Y$_{8}$ZnTe$_{4}$S$_{3}$ (space group R-3m, No. 166) / r²SCAN+rVV10 / mean Y Bader volume: 16.5 Å^3 / mean Zn Bader volume: 32.4 Å^3 / mean Te Bader volume: 38.9 Å^3 / mean S Bader volume: 28.4 Å^3
C$_{16}$H$_{12}$Br$_{2}$CuN$_{8}$ (space group P-1, No. 2) / r²SCAN+rVV10 / mean Cu Bader volume: 14.9 Å^3 / mean C Bader volume: 10.0 Å^3 / mean N Bader volume: 14.4 Å^3 / mean H Bader volume: 5.8 Å^3 / mean Br Bader volume: 35.8 Å^3
ZrV$_{4}$B$_{2}$ (space group Cmmm, No. 65) / DFT (r2SCAN) / mean Zr Bader volume: 12.5 Å^3 / mean V Bader volume: 12.1 Å^3 / mean B Bader volume: 12.1 Å^3
MgInCrO4 (space group P4122) / r²SCAN+U / mean Mg Bader volume: 4.5 Å^3 / mean In Bader volume: 14.2 Å^3 / mean Cr Bader volume: 7.7 Å^3 / mean O Bader volume: 13.2 Å^3
Hf$_{4}$ZrN$_{4}$ (space group I4/m, No. 87) / DFT (r2SCAN) / mean Hf Bader volume: 13.2 Å^3 / mean Zr Bader volume: 15.8 Å^3 / mean N Bader volume: 12.1 Å^3
silver lead pyrophosphate (space group P-1, No. 2) / DFT (r2SCAN) / mean Ag Bader volume: 18.7 Å^3 / mean Pb Bader volume: 22.4 Å^3 / mean P Bader volume: 2.9 Å^3 / mean O Bader volume: 14.5 Å^3
CsCl-type LaHg (space group Pm-3m) / DFT (r2SCAN) / mean La Bader volume: 25.4 Å^3 / mean Hg Bader volume: 33.7 Å^3
Cs$_{2}$KNiF$_{6}$ (space group I4/mmm, No. 139) / r²SCAN+U / mean Cs Bader volume: 32.8 Å^3 / mean K Bader volume: 17.9 Å^3 / mean Ni Bader volume: 7.0 Å^3 / mean F Bader volume: 14.5 Å^3
Cr$_{2}$NiPd$_{6}$ (space group Fmmm, No. 69) / DFT (r2SCAN) / mean Cr Bader volume: 10.3 Å^3 / mean Ni Bader volume: 11.4 Å^3 / mean Pd Bader volume: 16.0 Å^3
Li10B14O25Br2 (space group F23) / DFT (r2SCAN) / mean Li Bader volume: 3.2 Å^3 / mean B Bader volume: 1.3 Å^3 / mean O Bader volume: 13.2 Å^3 / mean Br Bader volume: 34.6 Å^3
La$_{2}$MgIr$_{3}$As$_{4}$ (space group P-4m2, No. 115) / DFT (r2SCAN) / mean La Bader volume: 21.2 Å^3 / mean Mg Bader volume: 5.8 Å^3 / mean Ir Bader volume: 22.4 Å^3 / mean As Bader volume: 19.8 Å^3
Tl$_{2}$BeI$_{4}$ (space group P2$_{1}$, No. 4) / r²SCAN+rVV10 / mean Tl Bader volume: 32.7 Å^3 / mean Be Bader volume: 2.6 Å^3 / mean I Bader volume: 46.9 Å^3
MgNiZn$_{3}$ (space group P1, No. 1) / DFT (r2SCAN) / mean Mg Bader volume: 6.2 Å^3 / mean Ni Bader volume: 16.1 Å^3 / mean Zn Bader volume: 16.3 Å^3
Zr$_{6}$RuBr$_{15}$ (space group Im-3m, No. 229) / r²SCAN+rVV10 / mean Zr Bader volume: 13.8 Å^3 / mean Ru Bader volume: 26.7 Å^3 / mean Br Bader volume: 34.1 Å^3
CaGaP (space group Pnma, No. 62) / DFT (r2SCAN) / mean Ca Bader volume: 14.0 Å^3 / mean Ga Bader volume: 19.5 Å^3 / mean P Bader volume: 31.6 Å^3
Sr$_{2}$SnN (space group Cmcm, No. 63) / r²SCAN+rVV10 / mean Sr Bader volume: 20.0 Å^3 / mean Sn Bader volume: 40.0 Å^3 / mean N Bader volume: 20.8 Å^3
Ni$_{8}$AlP$_{2}$ (space group Immm, No. 71) / DFT (r2SCAN) / mean Ni Bader volume: 11.2 Å^3 / mean Al Bader volume: 4.9 Å^3 / mean P Bader volume: 12.6 Å^3
CsBeUS$_{4}$ (space group P2$_{1}$/m, No. 11) / r²SCAN+rVV10 / mean Cs Bader volume: 36.4 Å^3 / mean Be Bader volume: 1.9 Å^3 / mean U Bader volume: 18.2 Å^3 / mean S Bader volume: 28.2 Å^3
LaYCo (space group Cm, No. 8) / DFT (r2SCAN) / mean La Bader volume: 29.6 Å^3 / mean Y Bader volume: 24.3 Å^3 / mean Co Bader volume: 26.5 Å^3
TaV$_{3}$Mo$_{6}$ (space group P-1, No. 2) / DFT (r2SCAN) / mean Ta Bader volume: 15.9 Å^3 / mean V Bader volume: 11.5 Å^3 / mean Mo Bader volume: 16.8 Å^3
1T-zirconium disulfide (space group P-3m1, No. 164) / r²SCAN+rVV10 / mean Zr Bader volume: 12.3 Å^3 / mean S Bader volume: 28.1 Å^3
Ca2Pd4Bi3 (space group Cmce) / DFT (r2SCAN) / mean Ca Bader volume: 14.9 Å^3 / mean Pd Bader volume: 23.0 Å^3 / mean Bi Bader volume: 27.4 Å^3
V$_{5}$GaSi$_{2}$ (space group I4/mcm, No. 140) / DFT (r2SCAN) / mean V Bader volume: 11.0 Å^3 / mean Si Bader volume: 17.8 Å^3 / mean Ga Bader volume: 15.9 Å^3
CoCl$_{2}$·6H$_{2}$O (space group C2/m, No. 12) / r²SCAN+U+rVV10 / mean Co Bader volume: 9.6 Å^3 / mean O Bader volume: 16.9 Å^3 / mean H Bader volume: 1.9 Å^3 / mean Cl Bader volume: 29.7 Å^3
AgBr4Cl (space group P-1) / r²SCAN+rVV10 / mean Ag Bader volume: 20.3 Å^3 / mean Br Bader volume: 31.7 Å^3 / mean Cl Bader volume: 27.0 Å^3
Rb$_{3}$NaCu$_{2}$P$_{2}$ (space group Pm, No. 6) / r²SCAN+rVV10 / mean Rb Bader volume: 27.6 Å^3 / mean Na Bader volume: 12.0 Å^3 / mean Cu Bader volume: 21.6 Å^3 / mean P Bader volume: 37.8 Å^3
Ag$_{5}$Te$_{2}$Se$_{2}$ (space group C2/m, No. 12) / r²SCAN+rVV10 / mean Ag Bader volume: 19.8 Å^3 / mean Te Bader volume: 30.7 Å^3 / mean Se Bader volume: 27.4 Å^3
LaAlV$_{2}$O$_{8}$ (space group P-3m1, No. 164) / DFT (r2SCAN) / mean La Bader volume: 18.8 Å^3 / mean Al Bader volume: 3.1 Å^3 / mean V Bader volume: 7.5 Å^3 / mean O Bader volume: 15.5 Å^3
RbNbV2O8 (space group Pnma) / DFT (r2SCAN) / mean Rb Bader volume: 27.2 Å^3 / mean Nb Bader volume: 8.9 Å^3 / mean V Bader volume: 7.7 Å^3 / mean O Bader volume: 17.0 Å^3
Ba2InWO6 (space group I4/mmm) / r²SCAN+U / mean Ba Bader volume: 21.9 Å^3 / mean In Bader volume: 10.9 Å^3 / mean W Bader volume: 9.5 Å^3 / mean O Bader volume: 13.0 Å^3
W$_{3}$Te$_{2}$S$_{4}$ (space group P3m1, No. 156) / r²SCAN+rVV10 / mean W Bader volume: 14.0 Å^3 / mean Te Bader volume: 28.1 Å^3 / mean S Bader volume: 22.6 Å^3
Ni(C$_{2}$H$_{8}$N$_{2}$)(C$_{2}$O$_{4}$) (space group C2/m, No. 12) / r²SCAN+rVV10 / mean N Bader volume: 12.6 Å^3 / mean H Bader volume: 4.8 Å^3 / mean Ni Bader volume: 9.2 Å^3 / mean C Bader volume: 6.0 Å^3 / mean O Bader volume: 15.0 Å^3